Ga₂TeSe in #8, freestanding sheet, 1L nanosheet / PBE+D3(BJ) / cleavage energy 0.31 J/m²
α-V2O5 in Pmmn, sheet, 2 layers / SevenNet-0+D3(BJ) (machine-learned potential) / cleavage energy 0.41 J/m²
GeP in #12, freestanding sheet, 1L nanosheet / MACE-MPA-0+D3(BJ) (machine-learned potential) / cleavage energy 0.59 J/m²
BiSbSe2Te in R3m, sheet, 2 layers / r2SCAN+D3(BJ) / cleavage energy 0.33 J/m²